Task: estimate the PW6B95-D3(BJ)//ωB97X-D3(BJ) result for the product complex of the gas-phase reaction CH3CH2SH + Si(OH)3(Si(OH)3) → SiH(OH)3 + Si(OH)3(SCH2CH3) (singlet; second reactant: a molecular model of an oxygen vacancy, which is an Si-Si bond; surface modeled: silica) (remark: not checked against measurements).
Answer: ΔH(298 K) relative to separated reactants -121.7 kJ/mol

Q: What does ωB97M-V//ωB97X-D3(BJ) give for an intermediate in the gas-phase ligand metathesis CoCl2 + Al(CH3)3 → Co(CH3)Cl + Al(CH3)2Cl (quartet, with both the old and the new bonds) (remark: not checked against measurements)?
A: The ΔH(298 K) relative to separated reactants is -123.4 kJ/mol.

Q: What does ωB97M-V//ωB97X-D3(BJ) give for an intermediate of the gas-phase silylation SiH3N(CH3)2 + SiHCl3 → SiH3SiCl3 + HN(CH3)2 (singlet, whose only reacting bonds are the old Si-N and the new H-N) (remark: not checked against measurements)?
A: The ΔH(298 K) relative to separated reactants is 74.4 kJ/mol.

Task: estimate the PBE0-D3(BJ)//ωB97X-D3(BJ) result for an intermediate species in the gas-phase formation of CH3SiH(CH3)SiH3 from SiH2(CH3)2 and SiH2 via insertion (singlet, with both the reactant and the product bonds) (remark: not checked against measurements).
Answer: ΔH(298 K) relative to separated reactants -95.4 kJ/mol

Q: What does PBE0-D3(BJ)//ωB97X-D3(BJ) give for the reactant complex of the gas-phase abstraction TiCpCl3 + CH3 → TiCpCl2 + CH3Cl (doublet state) (remark: not checked against measurements)?
A: The ΔH(298 K) relative to separated reactants is -6.1 kJ/mol.

Task: estimate the r²SCAN-D4//ωB97X-D3(BJ) result for the product complex of the gas-phase ligand exchange TiCl4 + Al(N(CH3)2)3 → Ti(N(CH3)2)Cl3 + Al(N(CH3)2)2Cl (multiplicity = 1) (remark: not checked against measurements).
Answer: ΔH(298 K) relative to separated reactants -192.8 kJ/mol

Q: What does PW6B95-D3(BJ)//ωB97X-D3(BJ) give for the reactant complex of the gas-phase reaction MoCl5 + cyclo[NHSiH2NHSiH2] → Mo(NHSiH2NHSiH2Cl)Cl4 (doublet; second reactant: a molecular model of a silazane ring of two Si; surface modeled: silicon nitride) (remark: not checked against measurements; a structure keeps a stray imaginary mode)?
A: The ΔH(298 K) relative to separated reactants is -93.6 kJ/mol.

Q: What does PW6B95-D3(BJ)//ωB97X-D3(BJ) give for the reactant complex of the gas-phase reaction CH3C(O)OH + Si(O)(OSiH3)2 → Si(OH)(OSiH3)2(OC(O)(CH3)) (singlet; second reactant: a molecular model of a silanone, which is an Si=O; surface modeled: silica) (remark: not checked against measurements)?
A: The ΔH(298 K) relative to separated reactants is -120.2 kJ/mol.

Task: estimate the ωB97M-V//ωB97X-D3(BJ) result for the entrance-channel complex of the gas-phase AlH(CH3)2 + NH2 → Al(CH3)2 + NH3 abstraction (doublet state) (remark: not checked against measurements).
Answer: ΔH(298 K) relative to separated reactants -127.4 kJ/mol

Q: What does r²SCAN-D4//ωB97X-D3(BJ) give for the product complex for the gas-phase ligand-exchange reaction HfF4 + AlH(CH3)2 → HfHF3 + Al(CH3)2F (multiplicity = 1) (remark: not checked against measurements)?
A: The ΔH(298 K) relative to separated reactants is -127.8 kJ/mol.

Q: What does ωB97M-V//ωB97X-D3(BJ) give for the reactant complex of the gas-phase insertion Ni(tmeda)Cl2 + SiH2 → Ni(SiH2Cl)(tmeda)Cl (triplet; tmeda: tetramethylethylenediamine) (remark: not checked against measurements)?
A: The ΔH(298 K) relative to separated reactants is -114.2 kJ/mol.

Task: estimate the PW6B95-D3(BJ)//ωB97X-D3(BJ) (ωB97X-V for some structures) result for the product complex of the gas-phase ligand exchange WOF4 + Al(CH3)3 → WO(CH3)F3 + Al(CH3)2F (singlet) (remark: not checked against measurements).
Answer: ΔH(298 K) relative to separated reactants -187.1 kJ/mol

Q: What does ωB97M-V//ωB97X-D3(BJ) give for the product complex of the gas-phase ligand exchange IrF6 + SiH3N(CH3)2 → Ir(N(CH3)2)F5 + SiH3F (2S + 1 = 4) (remark: not checked against measurements; strong spin-orbit coupling is left out)?
A: The ΔH(298 K) relative to separated reactants is -267.3 kJ/mol.

Task: estimate the r²SCAN-D4//ωB97X-D3(BJ) result for the reactant complex of the gas-phase reaction Hf(CH3O)(MeCp)2(CH3) + cyclo[OSiH2OSiH2] → Hf(OSiH2OSiH2OCH3)(MeCp)2(CH3) (singlet; second reactant: a molecular model of a siloxane ring of two Si; surface modeled: silica) (remark: not checked against measurements).
Answer: ΔH(298 K) relative to separated reactants -33.9 kJ/mol

Task: estimate the PW6B95-D3(BJ)//ωB97X-D3(BJ) result for the pre-reactive complex in the gas-phase reaction of MoOCl4 with Si(OOH)(OSiH3)3 to form MoO(OOSi(OSiH3)3)Cl3 and HCl (singlet; second reactant: a molecular model of a hydroperoxide; surface modeled: silica) (remark: not checked against measurements).
Answer: ΔH(298 K) relative to separated reactants -58.5 kJ/mol

Task: estimate the PBE0-D3(BJ)//ωB97X-D3(BJ) result for the reactant complex of the gas-phase ligand exchange Ni(CH2CHCH2)Cp + AlCl3 → Ni(CH2CHCH2)Cl + AlCpCl2 (multiplicity = 1) (remark: not checked against measurements; spin-contaminated).
Answer: ΔH(298 K) relative to separated reactants -92.1 kJ/mol

Task: estimate the ωB97M-V//ωB97X-D3(BJ) result for the reactant complex of the gas-phase reaction CH3C(O)OH + SiH(OSiH3)3 → H2 + Si(OSiH3)3(OC(O)(CH3)) (singlet; second reactant: a molecular model of a hydride; surface modeled: silica) (remark: not checked against measurements).
Answer: ΔH(298 K) relative to separated reactants -32.3 kJ/mol

Q: What does PW6B95-D3(BJ)//ωB97X-D3(BJ) give for an intermediate in the gas-phase ligand metathesis Nb(CH3O)5 + BH3 → NbH(CH3O)4 + BH2OCH3 (singlet, with both the reactant and the product bonds) (remark: not checked against measurements)?
A: The ΔH(298 K) relative to separated reactants is -145.2 kJ/mol.

Task: estimate the PW6B95-D3(BJ)//ωB97X-D3(BJ) result for the reactant complex of the gas-phase reaction Hf(CH3O)3Cp + HOSiH2OSiH2OH → Hf(OSiH2OSiH2OH)(CH3O)2Cp + CH3OH (singlet; path: direct proton transfer from the second OH; second reactant: a molecular model of a pair of neighbouring silanols; surface modeled: silica) (remark: not checked against measurements).
Answer: ΔH(298 K) relative to separated reactants -63.8 kJ/mol

Q: What does PBE0-D3(BJ)//ωB97X-D3(BJ) give for the reactant complex of the gas-phase abstraction Ru(PhEt)(chd) + H → Ru(cyclo[CH2CHCHCHCHCH])(PhEt) + H2 (doublet; PhEt: ethylbenzene, chd: 1,3-cyclohexadiene) (remark: not checked against measurements)?
A: The ΔH(298 K) relative to separated reactants is -77.7 kJ/mol.

Task: estimate the ωB97M-V//ωB97X-D3(BJ) result for the pre-reaction complex of the gas-phase protolysis TaF5 + HN(CH3)2 → Ta(N(CH3)2)F4 + HF (multiplicity = 1) (remark: not checked against measurements).
Answer: ΔH(298 K) relative to separated reactants -150.6 kJ/mol

Q: What does r²SCAN-D4//ωB97X-D3(BJ) give for an intermediate of the gas-phase ligand exchange MoCl5 + AlI3 → MoCl4I + AlClI2 (doublet, with both the old and the new bonds) (remark: not checked against measurements)?
A: The ΔH(298 K) relative to separated reactants is -87.3 kJ/mol.

Task: estimate the ωB97M-V//ωB97X-D3(BJ) result for an intermediate in the gas-phase ligand metathesis TaF5 + Al(CH3)3 → Ta(CH3)F4 + Al(CH3)2F (singlet, with both the reactant and the product bonds) (remark: not checked against measurements).
Answer: ΔH(298 K) relative to separated reactants -112.6 kJ/mol

Q: What does r²SCAN-D4//ωB97X-D3(BJ) give for the product complex for the gas-phase protonolysis reaction Rh(CH2CHCH2)3 + H2O2 → Rh(CH2CHCH2)2(OOH) + CH3CHCH2 (multiplicity = 1) (remark: not checked against measurements)?
A: The ΔH(298 K) relative to separated reactants is -23.9 kJ/mol.

Task: estimate the PW6B95-D3(BJ)//ωB97X-D3(BJ) result for the gas-phase RhCl(PF3)2···Al(CH3)3 adduct formed prior to ligand exchange to Rh(CH3)(PF3)2 and Al(CH3)2Cl (multiplicity = 1) (remark: not checked against measurements).
Answer: ΔH(298 K) relative to separated reactants -136.8 kJ/mol

Q: What does PW6B95-D3(BJ)//ωB97X-D3(BJ) give for an intermediate of the gas-phase ligand exchange AlF3 + AlCl3 → AlClF2 + AlCl2F (singlet, with both the old and the new bonds) (remark: not checked against measurements)?
A: The ΔH(298 K) relative to separated reactants is -171.3 kJ/mol.

Q: What does r²SCAN-D4//ωB97X-D3(BJ) give for an intermediate of the gas-phase reaction Al(CH3CH(CH3)O)(CH3)2 + Si(OCH3)(OSiH3)3 → Al(CH3O)(CH3)2 + Si(OSiH3)3(OCH(CH3)2) (singlet, with both the old and the new bonds; second reactant: a molecular model of a methoxy group; surface modeled: silica) (remark: not checked against measurements)?
A: The ΔH(298 K) relative to separated reactants is -113.0 kJ/mol.

Task: estimate the ωB97M-V//ωB97X-D3(BJ) result for the reactant complex of the gas-phase protolysis Pt(CH3)2(cod) + HCOOH → Pt(HCOO)(CH3)(cod) + CH4 (singlet; cod: 1,5-cyclooctadiene) (remark: not checked against measurements).
Answer: ΔH(298 K) relative to separated reactants -35.8 kJ/mol

Q: What does PW6B95-D3(BJ)//ωB97X-D3(BJ) give for the pre-reaction complex of the gas-phase protolysis MoCl5 + HN(CH3)2 → Mo(N(CH3)2)Cl4 + HCl (doublet state) (remark: not checked against measurements)?
A: The ΔH(298 K) relative to separated reactants is -115.5 kJ/mol.

Q: What does PBE0-D3(BJ)//ωB97X-D3(BJ) give for the reactant complex of the gas-phase oxidative addition Ir(EtCp) + CH3OH → IrH(CH3O)(EtCp) (spin multiplicity 3) (remark: not checked against measurements; strong spin-orbit coupling is left out)?
A: The ΔH(298 K) relative to separated reactants is -98.1 kJ/mol.

Q: What does r²SCAN-D4//ωB97X-D3(BJ) give for the post-reactive complex in the gas-phase abstraction reaction of NbCl5 with CH3 to give NbCl4 and CH3Cl (doublet state) (remark: not checked against measurements)?
A: The ΔH(298 K) relative to separated reactants is -57.7 kJ/mol.

Q: What does PW6B95-D3(BJ)//ωB97X-D3(BJ) give for the reactant complex of the gas-phase ligand exchange MoCp(CO)2(NO) + AlH3 → MoH(CO)2(NO) + AlH2Cp (multiplicity = 1) (remark: not checked against measurements)?
A: The ΔH(298 K) relative to separated reactants is -58.6 kJ/mol.